GePtZr (F-43m) by PET-OMAD, Reuss's bound at 300 K (on a structure that the potential relaxed and DFT didn't) -> Reuss bulk modulus at 300 K by a learned potential 149 GPa
Ge4Nb3Y2 (P21/c) by a learned potential, Reuss's bound at 300 K, on a structure that the potential relaxed and DFT didn't -> Reuss bulk modulus at 300 K by a learned potential 135.8 GPa